Calculated properties

Q: What does RPBE//r²SCAN+rVV10 give for the reaction O-Zr(NEtMe)3* + N2H4 → O-Zr(NEtMe)2(NHNH2)* + HNEtMe (co-reactant's ligand exchange; following O-H* + Zr(NEtMe)4 → O-Zr(NEtMe)3* + HNEtMe; the grafted Zr is bonded to one O and one OH of the surface) on α-cristobalite SiO2(101) surface with 4.9 single silanol groups/nm² (periodic cell with a 1.63 nm² cross section) (remark: r2SCAN+rVV10 missed its lab check on barriers; a barrierless path may exist; a higher saddle may lie on the way; a lower path may exist)?
A: The activation barrier (from the adsorbed state) is 0.96 eV and the transition-state energy (relative to the separated reactants) is 0.66 eV.